Calculated properties

V2Pd2C (R-3m)
functional: PET-OMat-S (machine-learned potential)
E_f: -0.44 eV/atom

zincblende CdS (F-43m), -1% uniaxial strain along [110]
functional: SOGGA11-X
theoretical min. direct gap: 3.857 eV
observed: unstrained CdS (sphalerite, F-43m): band gap 2.42 eV (298 K)

orthorhombic BaMoO4 (Cmcm), on the lattice of SrMoO4
functional: r²SCAN
theoretical bandgap energy: 4.25 eV
observed: unstrained BaMoO4 (scheelite, I41/a): optical gap 4.47 eV (powder, ball-milled 30 min at 850 rpm, crystallite size 27 nm, UV-Vis absorption)

ZnCd4SSe4 (Imm2)
functional: PET-OMat-S (machine-learned potential)
E_f: -0.64 eV/atom